First-principles data

| Formula | Symmetry | Case | Functional | Remark | Result |
|---|---|---|---|---|---|
| densified amorphous SiO2 | - | one NO molecule, at one cell's lowest site, centred 2.82 Å from the nearest atom of the undisturbed glass, closest contact N to O 2.65 Å, at rest | r²SCAN+rVV10 | the glass is a bond-switching model; the search can miss sites where the gas takes an electron or reacts | net charge of the molecule from Bader analysis -0.04 e; fraction of the gas-phase spin moment remaining localized on the molecule 0.97; molecular bond length d 1.165 Å; maximum displacement magnitude among the glass matrix atoms 0.11 Å; deformation energy of the glass 0.04 eV |
| gas-phase reaction Al(CH3CH(CH2)CH3)Br2 → Al(CH3)Br2 + CH3CHCH2 | - | - | PBE0-D3(BJ) | not checked against measurements | ΔH_r(T = 298 K) 91.3 kJ/mol; ΔS at 298 K and 1 bar 174 J/(mol K) |
| W_Se in free-standing monolayer 2H-WSe2 | - | - | r²SCAN+rVV10 | not checked against measurements | formation energy when neutral (from bcc W and solid Se) 6.47 eV; E^f(q = 0) at the W-rich limit 5.66 eV; E^f(q = 0) at the Se-rich limit 8.09 eV |
| B4 zinc(II) oxide | - | fluorine incorporated on the oxygen sublattice (F_O), +1 charge state, 1 × 10²⁰ defects per cm³, excluding scattering by free carriers, isotropic average | r²SCAN + T-matrix and Boltzmann transport | this method missed its lab check on dopants that give free carriers; the defect's scattering is probably a little low | lattice thermal conductivity κ_L at 300 K including only the force-constant perturbation of the defect 40.2 W/mK |
| amorphous HfO2 with 6.7 OH per nm² | - | reaction [C4H9O3P]H* + Ru(EtCp)2 → [C4H9O3P]Ru(EtCp)* + EtCpH (Ru(EtCp)2 = bis(ethylcyclopentadienyl)ruthenium) at a full inhibitor layer of butylphosphonic acid (bound by BuPO3H2 + OH* → PC4H10O3* + H2O; 3.3 per nm²), less one molecule per cell,, 1.19 nm² cell | HSE06-D3(BJ)//r²SCAN+rVV10 | not checked against measurements; from a constrained structure, not a true saddle; one patch of a glass that a learned potential made | ΔE‡ relative to the separated reactants 1.71 eV; activation barrier from the adsorbed state 3.07 eV |
| a-InZnO (In:Zn = 5:1) | - | O atom (bonded to 3 In and 1 Zn at 2.06 to 2.16 Å), sample 1, generated by quenching, no defect introduced | r2SCAN | such values missed their lab check; a learned potential made the glass | nuclear quadrupole coupling constant C_Q of ¹⁷O -1.97 MHz; asymmetry parameter of the nuclear quadrupole interaction 0.73 |
| a-Si3N4 with 4.3 NH2/nm² and 4.3 NH/nm² | - | reaction N-H* + Hf(MeCp)2Me(OMe) → N-Hf(MeCp)2(OMe)* + CH4 (Hf(MeCp)2Me(OMe) = methoxo(methyl)bis(methylcyclopentadienyl)hafnium) at a full inhibitor layer of butanal (bound by butanal → C4H8O*; 0.9 per nm²), 1.16 nm² slab cell, gas phase at 10 Pa | transition-state theory on rev-vdW-DF2//r²SCAN+rVV10 | not checked against measurements; its edge-sharing tetrahedra may be unusually reactive; one patch of a glass that a learned potential made; the slab has a lower form; with estimated vibrations | log10 of the site-normalised net rate (s⁻¹) at 150 °C, parallel reactions not considered -5.2; log10 of the site-normalised net rate (s⁻¹) at 250 °C, parallel reactions not considered -5.0; log10 of the site-normalised net rate (s⁻¹) at 350 °C, parallel reactions not considered -4.8 |
| one HCl molecule on free-standing nanoporous monolayer h-BN (one six-atom ring removed, 6 rim atoms each terminated by one H) | - | - | r²SCAN+rVV10 | r2SCAN+rVV10 missed its lab check on the few such cases measured | energy at the translocation transition state relative to the isolated gas species and membrane 1.81 eV; physisorption energy E_phys (negative if exothermic) -0.256 eV; energy barrier E_b for crossing the membrane from the physisorption well 2.07 eV |
| initially bare Mo(110), after adsorbing 21.5 H per nm² | - | 0.84 nm² cell | r²SCAN+rVV10 | - | mean Bader charge before modification of surface Mo bonded to 4 H of the added atoms -0.07 e; avg. Bader partial charge, surface Mo carrying 4 added H, after modification 0.57 e; average initial length of the Mo–Mo back bonds left unbroken by the modification, for surface Mo atoms that bond to 4 added H 2.695 Å; mean bond distance from surface Mo carrying 4 added H to its back-bonded Mo neighbors, intact bonds, after modification 2.740 Å |
| clean copper (111) versus OH-terminated amorphous Ta2O5 (4.7 OH/nm²) | - | initial uptake of HfI4 with no inhibitor, P_prec = 10 Pa | transition-state theory on rev-vdW-DF2//r²SCAN+rVV10 (no better than guessing on published processes) | this method missed its lab check on sticking probabilities; first steps on ideal surfaces, not a film's selectivity; one patch of a glass that a learned potential made; the slab has a lower form; this approach missed its lab check on selectivity; uptake on Cu(111) may be too high; uptake on Ta2O5 may be too high | log10 of the uptake rate ratio of Cu(111) to Ta2O5 at 150 °C 0.0; log10 of the uptake rate ratio of Cu(111) to Ta2O5 at 250 °C 0.0; log10 of the uptake rate ratio of Cu(111) to Ta2O5 at 350 °C -0.9 |
| Co–CH3CH(CH2)NC(CH3)NCH(CH3)CH3 bond cleavage in adsorbed Co(CH3CH(CH2)NC(CH3)NCH(CH3)CH3) on Co(0001), with both fragments staying adsorbed | - | - | rev-vdW-DF2 | - | Co-N separation at the saddle point for the dissociating bond 2.79 Å; ν_imag of the transition state (magnitude, slab frozen) 47 cm⁻¹; q_Bader(ads) at the TS -0.85 e; ZPE correction to the forward barrier -0.07 eV |
| amorphous InGaZnO4 of low density (4.75 g/cm³) | - | Ga atom (bonded to 4 O; 3.48 Å from the defect) at an O vacancy (charge +2; the missing O was bonded to 2 In and 1 Ga; nearest metals Ga at 1.7 Å, In at 2.5 Å, In at 2.7 Å, Zn at 3.1 Å and In at 3.4 Å) | r2SCAN | such values missed their lab check; a learned potential made the glass | ⁷¹Ga quadrupolar coupling constant C_Q 19.6 MHz; asymmetry parameter of the nuclear quadrupole interaction 0.73 |
| Cu(111) with a single adatom | - | reaction Cu(HCOO)* → Cu(HCOO)(g) at the added Cu atom (originally bonded to 3 Cu), 1.37 nm² slab cell | rev-vdW-DF2//r²SCAN+rVV10 | not checked against measurements | energy required for desorption of the etch product 2.84 eV |
| rhodium aluminide | Pm-3m | freestanding 1.52-nm-diameter nanowire oriented along the [110] direction, 58 atoms per unit cell, composition Al29Rh29 | r2SCAN | magnetic here, unlike the bulk, perhaps spuriously; its moments gain little, and may vanish with more k-points | maximum magnetic moment per atomic site 0.13 Bohr magnetons; min. on-site moment μ_min (negative if antiparallel to μ_max) -0.01 Bohr magnetons; net magnetic moment per 58-atom cell (sum of atomic moments) 0.96 Bohr magnetons |
| a-InGaO (In:Ga = 1:1) | - | O atom (neighbours Ga at 1.86 Å (which has 3 O), Ga at 1.94 Å (5 O), In at 2.07 Å (7 O); 3.32 Å from the defect) at an O vacancy (charge 0; the missing O was bonded to 1 In and 2 Ga; nearest metals Ga at 1.6 Å, In at 1.6 Å, Ga at 2.7 Å, Ga at 3.0 Å and In at 3.2 Å) | LAK ΔSCF on r²SCAN geometries | not checked against measurements; a learned potential made the glass | O 1s core-level shift (CLS) from the mean O binding energy in the pristine film -0.93 eV |
| substitutional Ni at the Ti site 1.0 Å below the Si-terminated C54-TiSi2(111) surface | - | lattice parameters a < b < c | rev-vdW-DF2 | the clean surface is partly reconstructed | signed vertical distance of Ni above the clean slab's top atoms -1.27 Å; off-site displacement of Ni 0.34 Å; r(Ni–nearest Si) 2.36 Å; net Bader charge of Ni -0.39 e; Δr_max (host atoms) 0.36 Å |
| V_O containing one H in amorphous In_1Ga_2Zn_1O_x | - | mean of the values at the individual sites | HISS + transition-state theory with r²SCAN prefactors | a learned potential made the glass; not checked against measurements; in r2SCAN it would probably ionise first at some sites | log10(k/s⁻¹) for the lowest-barrier M–H → hydroxyl conversion at 100 °C, q = +1 -5.9; log10(k/s⁻¹) for the lowest-barrier M–H → hydroxyl conversion at 250 °C, q = +1 -0.5; log10(k/s⁻¹) for the lowest-barrier M–H → hydroxyl conversion at 400 °C, q = +1 2.6 |
| the reactant complex of the gas-phase protolysis BCl3 + N2H4 → BCl2NHNH2 + HCl | - | singlet | PBE0-D3(BJ)//ωB97X-D3(BJ) | not checked against measurements | enthalpy at 298 K with respect to the infinitely separated reactants -131.0 kJ/mol |
| an isolated pair of neutral Cl and Y atoms | - | lowest electronic state found, the interaction energy over the bare nuclei's repulsion | scalar-relativistic r²SCAN | not checked against measurements | screening function φ(0.2 Å) 0.251; screening function φ(0.25 Å) 0.192; screening function φ(0.3 Å) 0.151; screening function φ(0.35 Å) 0.122; screening function φ(0.4 Å) 0.101; screening function φ(0.45 Å) 0.0810 |
| unmodified (-111) face of monoclinic-phase ZrO2 | - | reaction Zr(HCOO)3* + HCOOH(g) → Zr(HCOO)4* + H* (on O) at a top Zr atom (originally bonded to 6 O), 1.33 nm² slab cell | ωB97M-V//r²SCAN+rVV10 | not checked against measurements; a state may be metastable | ΔE_rxn for the ligand-uptake step -1.10 eV |
| gaseous AlH2 | - | - | PBE0-D3(BJ) | - | distance from the central Al to the ligand H atom 1.601 Å; intrinsic atomic orbital charge on the central Al 0.43 e; net atomic charge of the central aluminum atom by Bader partitioning 1.45 e |
| V_O containing one H in amorphous In_1Ga_1Zn_4O_x | - | site mean, E_F set to the CBM, μ values = ½E(O2) and ½E(H2) | HISS | a learned potential made the glass; not checked against measurements; some of its traps are shallow in r2SCAN, and may ionise in a larger cell | defect formation energy E^f[X^q] for q = -1 4.64 eV |
| amorphous In-Ga oxide (In:Ga = 1:5) | - | O atom (neighbours Ga at 1.82 Å (which has 3 O), In at 2.14 Å (5 O), In at 2.20 Å (5 O), Ga at 2.34 Å (5 O); 3.16 Å from the defect) at an O vacancy (charge +1; the missing O was bonded to 1 In and 2 Ga; nearest metals Ga at 1.7 Å, In at 1.9 Å, Ga at 2.3 Å, Ga at 3.2 Å and Ga at 3.4 Å) | HSE06 on r²SCAN geometries | a learned potential made the glass; this form is never the stable one in HSE06 | s-channel spin population in the atom's projector augmented-wave sphere 0.004 electrons; p-projected spin density integrated over the atomic PAW sphere 0.056 electrons |
| the reaction WBr5(g) + 13/4 SiH2Cl2(g) → WSi2(s) + 5/4 SiBr4(g) + 13/2 HCl(g) | - | - | ωB97M(2) with measured sublimation enthalpies and rev-vdW-DF2's formation energy of the solid | the same calculation in ωB97M-V missed its lab check | reaction enthalpy at 298 K 0.68 eV |
| CF3 on a Si(100)-(2×1) slab whose dimer atoms each carry one Cl | - | molecular adsorbate, areal density 0.85 nm⁻² | r²SCAN+rVV10 | a bond of the surface opens | shortest C(adsorbate)-Si(surface) bond length 1.96 Å; largest change in C-F bond length on adsorption 0.035 Å |
| Rh(CH2CHCH2)3 adsorbed on Rh(111) precovered with 1.9 CH2CHCH2 per nm² | - | 1.57 nm² cell | optB88-vdW//rev-vdW-DF2 | the same calculation in rev-vdW-DF2 missed its lab check on clean surfaces; it may split as it lands; it binds differently on the clean surface | E_ads − E_ads(clean surface), positive if weaker 0.13 eV |
| gaseous MnO2F | - | name: fluorodioxomanganese | ωB97M-V//ωB97X-D3(BJ) | not checked against measurements; a ground state's spin is unsure; spin-contaminated | anion vertical electron detachment energy (VEDE) 3.81 eV |
| δ-SnAu | P6_3/mmc | r2SCAN lattice parameters and atomic positions | r2SCAN | - | ρλ along the a axis at constant λ 10.6 ×10⁻¹⁶ Ω m²; c-axis ρ₀λ figure of merit in the constant-mean-free-path approximation 12.3 ×10⁻¹⁶ Ω m²; ratio λ/⟨σ⟩ of mean free path to direction-averaged conductivity (constant λ) 11.1 ×10⁻¹⁶ Ω m² |
| reaction of adsorbed AlH(CH3)2Cl with adsorbed Cu to form adsorbed AlH(CH3)Cl and adsorbed Cu(CH3) on the Al-terminated (001) surface of θ-phase CuAl2 | - | - | harmonic transition-state theory on RPBE//rev-vdW-DF2 | an adsorbate has partly split; the surface itself rearranges; further bonds break past the saddle | log₁₀(k_1/s⁻¹), forward step, per site with θ = 1 for each adsorbed reactant, T = 200 °C 2.2; log₁₀(k_1/s⁻¹), forward step, per site with θ = 1 for each adsorbed reactant, T = 300 °C 3.8; log₁₀(k_1/s⁻¹), forward step, per site with θ = 1 for each adsorbed reactant, T = 400 °C 5.0 |
| Nb3Si2 | P4/mbm | r2SCAN lattice parameters and atomic positions | HSE06 + Boltzmann transport with a constant mean free path | the same calculation in r2SCAN missed its lab check | 1/(e·abs(mean R_H)) at 295 K 2.84 ×10²² cm⁻³; Hall mobility per nm of mean free path at 295 K 1.62 cm²/Vs |
| the reaction cyclo[C(CH2CH3)(SiI3)CHCHCHCH]* → cyclo[C(CH2CH3)(SiI2)CHCHCHCH]* + I* on Ru/Si-terminated CsCl-type RuSi(110) | - | - | r²SCAN+rVV10//rev-vdW-DF2 | the same calculation in rev-vdW-DF2 missed its lab check | transition-state energy relative to the adsorbed reactant 0.49 eV; transition-state energy relative to the gas-phase reactant -1.04 eV |
| gas-phase DEA pathway from AlF(OH)2 to the fragment anion OH⁻ and its neutral counterpart AlF(OH) | - | - | PBE0-D3(BJ)//ωB97X-D3(BJ) | not checked against measurements | 0 K thermochemical limit for the reaction 3.66 eV |